Computed values

In4GaAsSb4 (R-3m) (pressurized to 2 GPa) was studied in DFT (PBEsol) (remark: doubtful), where its density of states within about 0.2 eV of the Fermi level equals 0.564 states/eV per atom.
Within DFT-LDA, AlB2-type VB2 (P6/mmm) (-1% biaxial strain in the (0001) plane) is found to have a density of states within about 0.2 eV of the Fermi level of 0.419 states/eV per atom and a mean Fermi velocity of 4.847 10⁵ m/s.
MoReS3Se (P3m1) (+1.5% strain applied along the [1-100] axis) was studied in rev-vdW-DF2, where its density of states within about 0.2 eV of the Fermi level equals 0.443 states/eV per atom.
Within r2SCAN meta-GGA, Sr3Hg2 (P4/mbm) (remark: doubtful) is found to have a density of states within about 0.2 eV of the Fermi level of 0.898 states/eV per atom.
V6Cu2CO (P4/mmm) was studied in revTPSS, where its density of states within about 0.2 eV of the Fermi level equals 1.011 states/eV per atom.
CrVO3 (R3c) (+1.5% [1-100]/[11-20] shear strain) was studied in r2SCAN meta-GGA, where its density of states within about 0.2 eV of the Fermi level equals 0.276 states/eV per atom, its spin polarisation near the Fermi level equals -100 % and its largest spin moment on one atom equals 2.281 μB.
Within DFT (PBEsol), Hf4ZrN5 (I4/mmm) (+2% biaxial strain in the (001) plane) is found to have a density of states within about 0.2 eV of the Fermi level of 0.318 states/eV per atom, an energy relative to the unstrained cell of 17.37 meV/atom and a mean in-plane stress, positive in tension of 11.98 GPa.
ordered TiSi0.5Ge0.5 (C2/m) (-1.2% (010) biaxial strain) was studied in DFT (PBE), where its density of states within about 0.2 eV of the Fermi level equals 0.524 states/eV per atom, its energy relative to the unstrained cell equals 2.692 meV/atom and its mean in-plane stress, positive in tension equals -2.420 GPa.
Hf4CN3 (R-3m) was studied in DFT (PBEsol), where its density of states within about 0.2 eV of the Fermi level equals 0.267 states/eV per atom and its energy relative to the C2/m (form 1) structure equals 13.50 meV/atom.
Within DFT (PBE), hexagonal WC (P-6m2) is found to have a density of states within about 0.2 eV of the Fermi level of 0.145 states/eV per atom.
CoGe2NiSi4 (Pm) was studied in DFT (PBEsol), where its density of states within about 0.2 eV of the Fermi level equals 0.390 states/eV per atom.
Within DFT (PBE), a sheet of VWS2Se2 (remark: doubtful: the average over energy may be far from the value at the Fermi level itself, and can even change the other way) is found to have a density of states within about 0.2 eV of the Fermi level of 0.467 states/eV per atom.
TiMoS4 (P-6m2) (+1.5% uniaxial strain along [1-100], other dimensions held) was studied in PBE+D3(BJ) (remark: doubtful: the average over energy may be far from the value at the Fermi level itself, and can even change the other way), where its density of states within about 0.2 eV of the Fermi level equals 0.210 states/eV per atom.
LaO (Fm-3m) (lattice fixed to that of CeO) was studied in DFT (PBE), where its density of states within about 0.2 eV of the Fermi level equals 0.460 states/eV per atom and its mean Fermi velocity equals 7.491 10⁵ m/s.
RuNi3CuAl5 (P4mm) (+3.6% [100]/[001] shear strain) was studied in rSCAN, where its density of states within about 0.2 eV of the Fermi level equals 0.303 states/eV per atom.
HfSnSe4 (Cmmm) was studied in r²SCAN+rVV10, where its density of states within about 0.2 eV of the Fermi level equals 0.154 states/eV per atom.
RuCoPtNi (Pmmm) was studied in DFT (PBE), where its density of states within about 0.2 eV of the Fermi level equals 1.560 states/eV per atom, its mean Fermi velocity equals 2.641 10⁵ m/s, its spin polarisation near the Fermi level equals -4.38 % and its largest spin moment on one atom equals 1.595 μB.
OsIrSe4 (P2/m) was studied in DFT-LDA, where its density of states within about 0.2 eV of the Fermi level equals 1.006 states/eV per atom.
Within DFT-LDA, LiAg2Ga (Fm-3m) is found to have a density of states within about 0.2 eV of the Fermi level of 0.258 states/eV per atom and a mean Fermi velocity of 12.56 10⁵ m/s.
Within r2SCAN meta-GGA, B2 YZn (Pm-3m) (remark: doubtful) is found to have a density of states within about 0.2 eV of the Fermi level of 0.883 states/eV per atom and a mean Fermi velocity of 3.941 10⁵ m/s.
Within r2SCAN meta-GGA, BaRu2Sb2S (P4/mmm) is found to have a density of states within about 0.2 eV of the Fermi level of 0.632 states/eV per atom, a spin polarisation near the Fermi level of -11.71 % and a largest spin moment on one atom of 0.868 μB.
CrW2CN2 (Amm2) (-1% uniaxial strain along [100]) was studied in DFT (PBE), where its density of states within about 0.2 eV of the Fermi level equals 0.499 states/eV per atom, its energy relative to the unstrained cell equals 2.584 meV/atom and its uniaxial stress, positive in tension equals -8.584 GPa.
Within r²SCAN+rVV10, ordered FeS0.5Se0.5 (P4/nmm) (-1.5% (001) biaxial strain) (remark: doubtful) is found to have a density of states within about 0.2 eV of the Fermi level of 0.651 states/eV per atom.
Within DFT (PBE), Co3RhAl4 (Im-3m) (-2.25% biaxial (110) strain at constant perpendicular cell length) is found to have a density of states within about 0.2 eV of the Fermi level of 0.378 states/eV per atom and a mean in-plane stress, positive in tension of -11.38 GPa.